DFT results

Within DFT (r2SCAN), LaYMg4 (F-43m) is found to have a resistivity at 300 K of a square wire 8 nm wide in r2SCAN, with any correction for spin-orbit coupling of 87.8 μΩ cm, a Drude lifetime of the electrons at 300 K in r2SCAN, with any correction for spin-orbit coupling of 6.4 fs, a phonon-limited resistivity at 77 K by Ziman's formula in r2SCAN, with any correction for spin-orbit coupling of 13.40 μΩ cm, a plasma energy in r2SCAN, with any correction for spin-orbit coupling of 3.37 eV, a rise of the phonon-limited resistivity with temperature at 300 K of 0.349 % per K and a ratio of the highest to the lowest resistivity by direction in r2SCAN, with any correction for spin-orbit coupling of 1.00.